DFT results

[RPA@r2SCAN] TaPt (P4/mmm): ΔH_f = -0.68 eV per atom
[DFT-PBEsol] Sn3As2Se3S3 (P1, No. 1): ΔH_f = -0.25 eV per atom
[DFT-HSE06] TiRuAgPt (Pmmm, No. 47) (remark: doubtful: it includes the strain energy of another functional's geometry): ΔH_f = -0.33 eV per atom
[PET-OMAD-S+D3(BJ) (machine-learned potential)] Mg2SeI2 (P-3m1, No. 164): ΔH_f = -1.36 eV per atom
[optB88-vdW] CaMgAsBr (P4/nmm, No. 129): ΔH_f = -1.41 eV per atom
[PBEsol+SOC] HfAgZn2 (Fm-3m, No. 225): ΔH_f = -0.10 eV per atom
[PET-OMAD-S (machine-learned potential)] ordered InP0.8Sb0.2 (Cm, No. 8): ΔH_f = -0.16 eV per atom
[MS-B86bl] LiNbRhTl (F-43m): ΔH_f = -0.21 eV per atom
[DFT-HSE06] Hf3TaCN3 (Pm-3m, No. 221): ΔH_f = -1.41 eV per atom
[DFT-PBEsol] BaAu2Cu3 (P6/mmm, No. 191): ΔH_f = -0.21 eV per atom
[DFT (LDA)] I2BrF (C2/m, No. 12) (remark: doubtful: it includes the strain energy of another functional's geometry): ΔH_f = -0.80 eV per atom
[DFT (LDA)] ScInS2 (R-3m, No. 166): ΔH_f = -1.55 eV per atom